DFT results

bare TiN(100), bis(ethylcyclopentadienyl)ruthenium adsorbed on a full inhibitor layer of acetic acid (bound by AcOH → C2H3O2* + ½ H2; 5.6 per nm²), 1.78 nm² cell / r2SCAN+rVV10 / shortest Ru–H distance between the molecule and an inhibitor (Ru in the molecule, H in the inhibitor): 3.04 Å / elevation of the precursor's Ru above the highest non-hydrogen atom of the undisturbed layer: 2.8 Å / net Bader charge of the adsorbed molecule: 0.03 e
a-Si3N4 slab terminated by NH2 (4.3 nm⁻²) and NH (4.3 nm⁻²), bis(ethylcyclopentadienyl)ruthenium adsorbed on a full inhibitor layer of benzotriazole (bound by benzotriazole + NH2* → C6H4N3* + NH3; 3.4 per nm²), less one molecule per cell,, surface cell area 1.16 nm² / r2SCAN+rVV10 (remark: one patch of a glass that a learned potential made; the slab has a lower form) / shortest Ru–H distance between the molecule and an inhibitor (Ru in the molecule, H in the inhibitor): 2.96 Å / elevation of the precursor's Ru above the highest non-hydrogen atom of the undisturbed layer: -1.2 Å / net Bader charge of the adsorbed molecule: 0.01 e